DFT results

Ga6ZnMg [P4/mmm, #123] by DFT (r2SCAN) => Zn 3d electron count per atom (filled states) 9.9, Zn 3d-band center vs. E_F (occupied states) -8.03 eV, Ga 4s electron count per atom (filled states) 1.2, Ga 4s-band center vs. E_F (occupied states) -6.38 eV, Ga 4p electron count per atom (filled states) 2.3, Ga 4p-band center vs. E_F (occupied states) -4.00 eV
Heusler SnHfPd2 [Fm-3m, #225] by hybrid DFT (HSE06) => computed energy gap 0.0 eV